1. Ge1 Sc2 Te4 (space group I-4m2), Ga at the Ge position (Ga_{Ge}), 1 out of 5: DFT (r2SCAN) energy of substitution -0.23 eV